Calculations on rhombohedral ZnHgSeTe [R3m] with PW91 yield a theoretical E_g of 0.00 eV.
Calculations on trigonal Co8RhRu [P3m1] with MACE-MPA-0 (machine-learned potential) yield a frequency of the lowest Γ-point optical mode (negative values denote imaginary frequencies) of 46.54 cm^-1.
Calculations on B1 yttrium monotelluride with WC yield an electronic DOS in a window of about ±0.2 eV centered on the Fermi energy of 0.555 states/eV per atom and an average Fermi velocity of 8.139 10⁵ m/s.
With r²SCAN, we obtain for HfZr5N6 [C2/m] a unit-cell parameter a of 16.83 Å, a lattice parameter b of 3.231 Å, a cell length c of 5.606 Å, a calculated density of 8.305 g/cc, an average nearest-neighbor distance of 2.269 Å and a conventional-cell β of 109.5 deg.
Measurements on Ga2O3 (R-3c) find a density of 6.4762 g/cm³ (α (corundum type), 297 K, X-ray density) and a = 4.982, c = 13.433 Å (α (corundum)). Calculations on alpha-gallium sesquioxide [R-3c] with PBEsol yield a calculated density of 6.419 g/cc, an average nearest-neighbor distance of 1.930 Å, a unit-cell parameter a of 4.999 Å, a cell length c of 13.44 Å and a Ga-site bond length averaged over the 6 nearest neighbours of 2.003 Å.
Experiment gives unstrained Ge3N4 (hexagonal) a density of 5.25 g/cm³ (powder, 298 K). With PBEsol, we obtain for cubic Ge3N4 (trigermanium tetranitride) [I-43d] (-1.5% biaxial strain in the (111) plane) a unit-cell parameter a of 6.756 Å, a calculated density of 5.902 g/cc, an average nearest-neighbor distance of 1.832 Å, a shortest center-to-vertex distance in the N coordination polyhedron of 1.831 Å, a distance from N to its farthest first-shell neighbor of 1.843 Å and an out-of-plane strain ε_⊥ for the (111) orientation of 0.700 %.
Calculations on Ag2PdSn [P3m1] (on the lattice of Ag2CuSn) with LDA yield an electronic DOS in a window of about ±0.2 eV centered on the Fermi energy of 0.311 states/eV per atom.
With r2SCAN+D3(BJ), we obtain for monoclinic SnSSe [C2/m] a hole conductivity effective mass (directional harmonic mean) of 0.494 m_e.
With r²SCAN, we obtain for trigonal CaGeMoO6 [P312] (on the lattice of SrGeMoO6) (remark: doubtful) a hole conductivity effective mass (directional harmonic mean) of 2.927 m_e.
Calculations on tetragonal Ta2RuFePb4O12 [I4/mmm] (-3% uniaxial strain along [100], other dimensions held) with PBEsol yield a net magnetization of 0.30 Bohr magnetons per atom.
Calculations on rhombohedral Sb2S3 (diantimony trisulfide) [R-3m] with PBE+D3(BJ) (remark: without LO-TO splitting) yield a highest optical phonon frequency at Γ of 289 cm^-1.
Calculations on cubic Te (tellurium) [Pm-3m] with PBE+SOC yield an electronic DOS in a window of about ±0.2 eV centered on the Fermi energy of 0.579 states/eV per atom and an average Fermi velocity of 14.27 10⁵ m/s.
Calculations on tetragonal Al2AgCo [P4/mmm] (+1% uniaxial strain along [001]) with r²SCAN yield an electronic DOS in a window of about ±0.2 eV centered on the Fermi energy of 0.229 states/eV per atom, an average Fermi velocity of 8.593 10⁵ m/s, a degree of spin polarisation around E_F of 20.73 % and a highest spin magnetic moment among all atomic sites of 0.753 μ_B.
With PBEsol, we obtain for tetragonal Ga2Ag [P4/mmm] an electronic DOS in a window of about ±0.2 eV centered on the Fermi energy of 0.319 states/eV per atom and an average Fermi velocity of 9.778 10⁵ m/s.
Calculations on trigonal PtZrSe4 [P-3m1] (-0.8% biaxial strain in the (0001) plane) with PBE+D3(BJ) yield an electronic DOS in a window of about ±0.2 eV centered on the Fermi energy of 0.176 states/eV per atom, a strain energy E_s of 1.451 meV atom⁻¹ and an average of the two in-plane principal stresses (tension taken as positive) of -1.280 GPa.
Calculations on rhombohedral Cd2SbCl [R-3m] with r²SCAN yield a formation enthalpy of -0.40 eV atom⁻¹.